OV⁰ in 3C-SiC with cap Ge+Ge+Ge at (+2, +2, −1)% strain by VASP (PBE, k-mesh) -> zero-phonon line 0.8661 eV, Huang-Rhys factor S 0.845, Stark dipole along z -0.819 D
NV⁻ in diamond with side Ge+Ge+Ge at (+2, +2, +2)% strain by VASP (PBE, k-mesh) -> zero-phonon line 1.752 eV, Huang-Rhys factor S 6.00
carbon-doped hBN (C replacing B at (0,0), (1,1), (2,1) and N at (0,0), (1,0), (2,0)) subjected to (+2, 0)% strain by ΔSCF with r2SCAN (spin-purified singlet) -> zero-phonon line 2.564 eV